The (101) surface of YB2C2 (I4/mcm) (12.7 Å film) was studied in HSE06, where its N(E) within ~0.2 eV of EF equals 0.118 states/eV per atom.